{"formula": "tetragonal NiFeYP2", "sg": "No. 119", "xc": "DFT (r2SCAN)", "remark": "metallic, and in good metals electrons carry most of the heat", "bulk over shear modulus": 1.44, "longitudinal sound speed [km/s]": 6.61, "transverse sound speed [km/s]": 3.97, "mean sound speed [km/s]": 4.39, "Debye temperature [K]": 541, "minimum lattice thermal conductivity [W/(m K)]": 1.4}
{"formula": "monoclinic La4AsPSe2", "sg": "No. 10", "xc": "r²SCAN+rVV10", "remark": "metallic, and in good metals electrons carry most of the heat", "bulk over shear modulus": 1.77, "longitudinal sound speed [km/s]": 4.68, "transverse sound speed [km/s]": 2.66, "mean sound speed [km/s]": 2.95, "Debye temperature [K]": 288, "minimum lattice thermal conductivity [W/(m K)]": 0.60}
{"formula": "C3H5AgOS2", "sg": "P21/c", "xc": "r²SCAN+rVV10", "bulk over shear modulus": 2.04, "longitudinal sound speed [km/s]": 3.02, "transverse sound speed [km/s]": 1.64, "mean sound speed [km/s]": 1.83, "Debye temperature [K]": 240, "minimum lattice thermal conductivity [W/(m K)]": 0.68}
{"formula": "tetragonal NiCaGeN", "sg": "No. 129", "xc": "DFT (r2SCAN)", "remark": "metallic, and in good metals electrons carry most of the heat", "bulk over shear modulus": 2.13, "longitudinal sound speed [km/s]": 6.01, "transverse sound speed [km/s]": 3.23, "mean sound speed [km/s]": 3.61, "Debye temperature [K]": 438, "minimum lattice thermal conductivity [W/(m K)]": 1.2}